crystal & space group & functional & hole mass (harmonic mean over directions) [m_e] \\
\hline
BaSr3Mg4Bi4S2 & Amm2 & DFT (r2SCAN) & 0.370 \\